monoclinic barium bismuthate (C2/m), -3% uniaxial strain parallel to [001] / HSE / longest distance from O to its first shell of neighbours 2.325 Å / mean transverse strain 1.036 %
Ni$_{3}$O$_{4}$ (Cmmm), biaxially strained by +1.5% in the (001) plane / r²SCAN / longest distance from O to its first shell of neighbours 2.049 Å / strain normal to the (001) plane -1.189 %